Simulation summary

- CoTaNbSe6 (space group Cm): r2SCAN+rVV10 (remark: doubtful: the cell and its end members may not have kept one structure) CoTa2Se6–CoNb2Se6 mixing energy (C2/m endmembers as reference) -0.181 meV per atom